First-principles data

PET-OMat-S (machine-learned potential) gives Ge4 Nb1 Ti1 (space group No. 22) a lowest zone-center optical phonon frequency (negative if imaginary) of 97.96 cm⁻¹. PBE gives C2 Si1 Ti1 (space group No. 186) a lowest zone-center optical phonon frequency (negative if imaginary) of 101.6 cm⁻¹. SevenNet-l3i5 (machine-learned potential) predicts that Ca1 Cd1 O8 S2 (space group No. 38) has a lowest zone-center optical phonon frequency (negative if imaginary) of 51.63 cm⁻¹. PET-MAD-S 1.6 (machine-learned potential) gives Ge1 Se1 Sn1 Te1 (space group No. 160) a lowest zone-center optical phonon frequency (negative if imaginary) of 51.83 cm⁻¹. PET-OMat-S (machine-learned potential) predicts that Al5 In2 (space group No. 12) has a lowest zone-center optical phonon frequency (negative if imaginary) of 14.61 cm⁻¹. PBEsol gives Al1 In2 P2 Sb1 (space group No. 164) a lowest zone-center optical phonon frequency (negative if imaginary) of 66.55 cm⁻¹. PBE gives Be3 S2 Te2 Zn1 (space group No. 160) a lowest zone-center optical phonon frequency (negative if imaginary) of 56.93 cm⁻¹. PET-OMat-S (machine-learned potential) predicts that ordered MnSi0.5Ge0.5 (space group No. 4) has a lowest zone-center optical phonon frequency (negative if imaginary) of 136.6 cm⁻¹.